Cu6BiSbTe8 (Amm2)
functional: DFT-PBEsol
N(E) within ~0.4 eV of E_F: 0.465 states/eV per atom
mixing energy relative to Cu3BiTe4 and Cu3SbTe4 in the I-42m structure: 0.663 meV per atom

lead dioxide (PbO2) (Pnma), Te dopant on a Pb site (TePb), 1-in-8 replacement
functional: OFR2
N(E) within ~0.4 eV of E_F: 0.129 states/eV per atom

Hf3Zr3NbN8 (R-3m), Pb dopant on a Zr site (PbZr), 1-in-6 replacement
functional: rev-vdW-DF2
N(E) within ~0.4 eV of E_F: 0.260 states/eV per atom

BaLaMg5Si3 (Imm2)
functional: SCAN+rVV10
N(E) within ~0.4 eV of E_F: 0.350 states/eV per atom

La2Pt4InSi3 (P-4m2)
functional: DFT-HSE06
N(E) within ~0.4 eV of E_F: 0.407 states/eV per atom

Ta2NbRu3 (P4/mmm), Mn dopant on a Nb site (MnNb), 1-in-4 replacement
functional: DFT-r2SCAN
N(E) within ~0.4 eV of E_F: 0.867 states/eV per atom
degree of spin polarisation around E_F: -1.63 %
net μ_spin per cell: 4.771 μ_B
maximum atom-resolved spin moment: 4.002 μ_B

SrY2Al9 (R-3m)
functional: HSEsol
N(E) within ~0.4 eV of E_F: 0.365 states/eV per atom

Zr3Au (P4/mmm)
functional: BEEF-vdW
N(E) within ~0.4 eV of E_F: 0.864 states/eV per atom

Zr4ZnInC2 (P-6m2), Ga dopant on a Zn site (GaZn), 1-in-4 replacement
functional: r2SCAN+SOC
N(E) within ~0.4 eV of E_F: 0.488 states/eV per atom

Sr3Al2Si2 (C2/m), Sn substituting for Al, 1 in 10
functional: r2SCAN+SOC
N(E) within ~0.4 eV of E_F: 0.304 states/eV per atom

SrPdZnGa (R3m), neutral Pd-on-Ga antisite, 32-atom cell
functional: DFT-HSE06
N(E) within ~0.4 eV of E_F: 0.381 states/eV per atom

Cr6GaGe (Pm-3), Pb dopant on a Ga site (PbGa), 1-in-4 replacement
functional: r2SCAN-L
N(E) within ~0.4 eV of E_F: 0.783 states/eV per atom

LaAu4 (I4/mmm)
functional: MS-B86bl
N(E) within ~0.4 eV of E_F: 0.382 states/eV per atom

YCo2SiP (I4mm)
functional: optB86b-vdW
N(E) within ~0.4 eV of E_F: 0.680 states/eV per atom
degree of spin polarisation around E_F: 8.34 %
maximum atom-resolved spin moment: 0.213 μ_B

Y4PtAu3 (Pmm2)
functional: DFT-PBEsol
N(E) within ~0.4 eV of E_F: 0.663 states/eV per atom

Pd3NiSe6 (R3), S substituting for Se (site 1 of 2), 1 in 24
functional: r2SCAN+rVV10
remark: doubtful
N(E) within ~0.4 eV of E_F: 0.474 states/eV per atom

CaPt4Ga6 (P-6m2), Al substituting for Ga (5-fold site), 1 in 18
functional: DFT-PBEsol
N(E) within ~0.4 eV of E_F: 0.369 states/eV per atom

FePt4Ni3 (P4mm)
functional: DFT-PBEsol
N(E) within ~0.4 eV of E_F: 1.228 states/eV per atom
degree of spin polarisation around E_F: -33.42 %
maximum atom-resolved spin moment: 3.049 μ_B

Ti5GaSb2 (I4/mcm)
functional: r2SCAN-L
N(E) within ~0.4 eV of E_F: 0.890 states/eV per atom

LaSc3Al8 (P3m1), neutral Sc vacancy (next to 12 Al, 1 La and 3 Sc), 36-atom cell
functional: DFT-HSE06
N(E) within ~0.4 eV of E_F: 0.463 states/eV per atom

HfCo2Ga (P6_3/mmc), W dopant on a Hf site (WHf), x_W = 12.5%
functional: DFT-r2SCAN
N(E) within ~0.4 eV of E_F: 1.006 states/eV per atom

PtSbSe (Pmn21)
functional: DFT-PBEsol
remark: doubtful: the average over energy may be far from the value at the Fermi level itself, and can even change the other way
N(E) within ~0.4 eV of E_F: 0.443 states/eV per atom

SnPtS3Te (Cm), Bi dopant on a Te site (BiTe) (site 1 of 2), 1-in-4 replacement
functional: HSE06+D3(BJ)
N(E) within ~0.4 eV of E_F: 0.114 states/eV per atom

tetracobalt nitride (Co4N) (Pm-3m), Cd dopant on a Co site (CdCo) (12-fold site), 1-in-32 replacement
functional: DFT-PBEsol
N(E) within ~0.4 eV of E_F: 1.141 states/eV per atom
degree of spin polarisation around E_F: -64.78 %
maximum atom-resolved spin moment: 1.970 μ_B

YRhPtSi2 (P4/nmm), neutral Pt-on-Y antisite, 40-atom cell
functional: r2SCAN+SOC
N(E) within ~0.4 eV of E_F: 0.328 states/eV per atom

Ta4W5 (I4/mmm), Nb dopant on a W site (NbW) (next to 8 W), 1-in-15 replacement
functional: DFT-PBEsol
N(E) within ~0.4 eV of E_F: 0.712 states/eV per atom

tetragonal Cu3AsS4, C dopant on a S site (CS), 1-in-16 replacement
functional: DFT-PBEsol
N(E) within ~0.4 eV of E_F: 0.350 states/eV per atom

LaPd2GeSb (Cmme), Si substituting for Ge, 1 in 6
functional: DFT-PBEsol
N(E) within ~0.4 eV of E_F: 0.426 states/eV per atom

V2CS2 (P-3m1), neutral antisite S on the C sublattice (S_C), supercell of 35 atoms
functional: r2SCAN+D3(BJ)
N(E) within ~0.4 eV of E_F: 0.435 states/eV per atom

BaCoGa6 (P4/mmm), Cu dopant on a Co site (CuCo), 1-in-4 replacement
functional: DFT-HSE06
N(E) within ~0.4 eV of E_F: 0.316 states/eV per atom

FeNi6Ge (P4/mmm), Mn substituting for Fe, 1 in 4
functional: r2SCAN+rVV10
N(E) within ~0.4 eV of E_F: 0.573 states/eV per atom
degree of spin polarisation around E_F: -41.07 %
net μ_spin per cell: 25.6 μ_B
maximum atom-resolved spin moment: 3.681 μ_B

6R-TaS2 (R3m), Li substituting for Ta (site 2 of 2), 1 in 8
functional: DFT (LDA)
N(E) within ~0.4 eV of E_F: 0.469 states/eV per atom